Simulation summary

When Cᵢ in h-BN is calculated with r²SCAN+rVV10 with HSE06 band edges (remark: a lower state may be missing), the most positive thermodynamically stable charge state is 2 e and the lowest thermodynamically stable charge state is -2 e.